DFT results

TiW (Cmmm), point defect Hf_Ti, doped with 25% hafnium
functional: DFT-PBEsol
DOS within ~0.4 eV of E_F: 1.172 states/eV per atom

Au6SnGe (Pmm2), point defect Pb_Sn, 1 of 4 replaced
functional: DFT-PBEsol
DOS within ~0.4 eV of E_F: 0.288 states/eV per atom

Ti5RuAl10 (P4mm)
functional: LAK
DOS within ~0.4 eV of E_F: 0.470 states/eV per atom

TaSi3C4 (P3m1), neutral point defect Vac_Ta, calculated in a cell of 32 atoms
functional: DFT-PBE
remark: doubtful
DOS within ~0.4 eV of E_F: 0.158 states/eV per atom

zirconium monosulfide (ZrS) (P4/nmm), point defect Te_S, 1 of 16 replaced
functional: DFT (LDA)
DOS within ~0.4 eV of E_F: 0.572 states/eV per atom

LaYCu2Sb4 (P4mm), Zr substituting for La, 1 in 4
functional: DFT-PBEsol
DOS within ~0.4 eV of E_F: 0.269 states/eV per atom

ZrTiRe4 (P63mc)
functional: DFT-PBEsol
DOS within ~0.4 eV of E_F: 1.030 states/eV per atom
Hill shear modulus: 71.71 GPa
Young's modulus (Voigt–Reuss–Hill average): 197.8 GPa
ω_max(Γ) of the simulation cell: 263.4 cm^-1
E_mix (ref. ZrRe2 and TiRe2, both P63/mmc): 3.837 meV/atom
Hill-averaged Poisson ratio: 0.379

NbWCN (Pmm2)
functional: DFT-PBE
DOS within ~0.4 eV of E_F: 0.126 states/eV per atom

Hf6Al2CN (C2/m), neutral point defect Al_Hf (next to 1 C and 1 N), calculated in a cell of 30 atoms
functional: DFT-r2SCAN
DOS within ~0.4 eV of E_F: 0.489 states/eV per atom

Hf3W3Bi2 (R32)
functional: AM05
DOS within ~0.4 eV of E_F: 0.601 states/eV per atom

YCo3B2 (P6/mmm)
functional: SCAN
DOS within ~0.4 eV of E_F: 0.523 states/eV per atom

WMoN2 (P-3m1)
functional: DFT-PBE
DOS within ~0.4 eV of E_F: 0.447 states/eV per atom

SnGe5 (P3m1)
functional: RPBE
DOS within ~0.4 eV of E_F: 0.067 states/eV per atom

MgAg (R-3m)
functional: DFT (LDA)
DOS within ~0.4 eV of E_F: 0.312 states/eV per atom

PtNiTe2 (R3m), at a (0001) biaxial strain of +1.5%
functional: rev-vdW-DF2
DOS within ~0.4 eV of E_F: 0.532 states/eV per atom

IrCoCu2Al4 (Cmm2)
functional: DFT-PBEsol
DOS within ~0.4 eV of E_F: 0.103 states/eV per atom